Computed values

the gas-phase protolysis SiH(N(CH3)2)3 + PH3 → CH3N(CH3)SiH(PH2)N(CH3)CH3 + HN(CH3)2; ωB97X-D3(BJ); r(Si–N) of the reacting bond in the first reactant: 1.72 Å; MBO(Si–N) for the reacting bond in the first reactant: 1.14; Hirshfeld partial charge on the Si atom of the first reactant: 0.41 e; length of the reacting H–P bond in the second reactant: 1.42 Å; Mayer bond order of the second reactant's reacting hydrogen–phosphorus bond: 0.98
fourth transition state in the aqueous cleavage of the Si-N bond of SiF3-N(SiH3)2 (a cluster model of silicon nitride) by HF, 6 further explicit waters, etchant at 1 mol/L, associative path; at this point: H transfer; B3LYP-D4/C-PCM; distance between the central Si and the leaving N: 2.025 Å; magnitude of the unstable-mode frequency: 416 cm-1
second intermediate formed during Si–N scission of SiF3-N(SiH3)2 (Si3N4 cluster model) by aqueous H3PO4, 4 further explicit waters, etchant at 1 mol/L, associative path; at this point: adduct; B3LYP-D4/C-PCM; distance between the central Si and the leaving N: 1.957 Å; Si–O bond distance (new bond): 1.652 Å; angle between the newly bound group and the leaving group at the reaction center: 87 deg
third intermediate in the aqueous cleavage of the Si-N bond of Si(OH)2F-NHSiH3 (a cluster model of silicon nitride) by OH⁻ with N(CH3)4⁺, 3 further explicit waters, etchant at 1 mol/L, its parts already together, associative path; at this point: adduct; B3LYP-D4/C-PCM; distance between the central Si and the leaving N: 2.086 Å
second transition state in the aqueous cleavage of the Si-N bond of Si(OSi(OH)3)(OH)2-NHSiH3 (a cluster model of nitride with silica on it) by F⁻ with NH4⁺, 3 further explicit waters, etchant at 1 mol/L, its parts already together, associative path; at this point: H transfer; B3LYP-D4/C-PCM; distance between the central Si and the leaving N: 1.827 Å; magnitude of the unstable-mode frequency: 659 cm-1
first intermediate in the aqueous cleavage of the Si-N bond of Si(NH2)(OH)2-N(SiH3)2 (a cluster model of silicon nitride) by OH⁻ with N(CH3)4⁺, 3 further explicit waters, etchant at 1 mol/L, its parts already together, associative path; at this point: adduct; B3LYP-D4/C-PCM; distance between the central Si and the leaving N: 1.782 Å
intermediate 1 in the scission of the Si-N bond of SiCN (cluster model SiF3-NHSi(CH3)3) by the HF2⁻ anion in an aqueous medium, 3 further explicit waters, etchant at 1 mol/L, associative path; at this point: adduct; B3LYP-D4/C-PCM; distance between the central Si and the leaving N: 1.722 Å
the fourth transition state in the aqueous cleavage of the Si-N bond of Si(NH2)3-NHSiF3 (a cluster model of silicon nitride) by HF with H3O⁺, 3 further explicit waters, etchant at 1 mol/L, its parts already together, associative path; at this point: 4 H transfers; B3LYP-D4/C-PCM; distance between the central Si and the leaving N: 1.826 Å; magnitude of the unstable-mode frequency: 571 cm-1
fourth intermediate in the aqueous cleavage of the Si-N bond of Si(NHSiH3)2(NH2)-NHSiH3 (a cluster model of silicon nitride) by water (helped by NH3), 3 further explicit waters, etchant at 1 mol/L, associative path; at this point: adduct; B3LYP-D4/C-PCM; distance between the central Si and the leaving N: 2.041 Å; Si–O bond distance (new bond): 1.606 Å; angle between the newly bound group and the leaving group at the reaction center: 88 deg
fourth transition state in the aqueous cleavage of the Si-N bond of SiF3-N(CH3)SiH3 (a cluster model of SiCN) by HF, 3 further explicit waters, etchant at 1 mol/L, associative path; at this point: Si-N breaks and H transfer; B3LYP-D4/C-PCM; distance between the central Si and the leaving N: 3.159 Å; magnitude of the unstable-mode frequency: 58 cm-1
fifth transition state in the aqueous cleavage of the Si-N bond of Si(NH2)F2-N(SiH3)2 (a cluster model of silicon nitride) by HF with HCl, 3 further explicit waters, etchant at 1 mol/L, its parts already together, associative path; at this point: Si-N breaks; B3LYP-D4/C-PCM (remark: a structure keeps a stray imaginary mode); distance between the central Si and the leaving N: 2.833 Å; magnitude of the unstable-mode frequency: 68 cm-1
first transition state in the aqueous cleavage of the Si-N bond of Si(NHSiH3)2(NH2)-NHSiH3 (a cluster model of silicon nitride) by two HF, 3 further explicit waters, etchant at 1 mol/L, its parts already together, associative path; at this point: Si-F forms and H transfer; B3LYP-D4/C-PCM; distance between the central Si and the leaving N: 1.708 Å; magnitude of the unstable-mode frequency: 91 cm-1; forming Si–F bond distance: 2.309 Å; ∠(incoming group···central atom–leaving group): 79 deg
intermediate 1 in the scission of the Si-N bond of SiCN (cluster model Si(CH3)2(NH2)-NHSiH3) by the H2F3⁻ anion in an aqueous medium, 3 further explicit waters, etchant at 1 mol/L, associative path; at this point: adduct; B3LYP-D4/C-PCM; distance between the central Si and the leaving N: 1.764 Å; Si–F bond distance (new bond): 1.759 Å; angle between the newly bound group and the leaving group at the reaction center: 89 deg
the reactant complex of the gas-phase ligand exchange Mo((CH3)3CN)2(N(CH3)2)2 + SiH2Cl2 → Mo((CH3)3CN)2(N(CH3)2)Cl + SiH2ClN(CH3)2, singlet; ωB97X-D3(BJ); Si–N distance (bond formed in the reaction): 2.02 Å; Mayer bond order of the Si–N bond formed in the reaction: 0.57
third transition state in the aqueous cleavage of the Si-N bond of Si(NHSiH3)F2-NHSiH3 (a cluster model of silicon nitride) by HF2⁻ with NH4⁺, 3 further explicit waters, etchant at 1 mol/L, its parts already together, associative path; at this point: Si-F forms; B3LYP-D4/C-PCM; distance between the central Si and the leaving N: 1.727 Å; magnitude of the unstable-mode frequency: 102 cm-1; forming Si–F bond distance: 2.620 Å; ∠(incoming group···central atom–leaving group): 86 deg
third transition state for Si–N bond cleavage by aqueous HF in the silicon nitride cluster model Si(NH2)2(OH)-NHSiH3, no further explicit waters, etchant at 1 mol/L, associative path; at this point: Si-N breaks; B3LYP-D4/C-PCM; distance between the central Si and the leaving N: 2.464 Å; magnitude of the unstable-mode frequency: 127 cm-1